First-principles data

interstitial nitrogen impurity at the (011) twin plane of NiSi (MnP prototype), 1.51 solute atoms/nm² by RPBE (remark: not checked against measurements) -> segregation energy from the same sort of site in bulk NiSi (negative if bound) (most stable site) -0.20 eV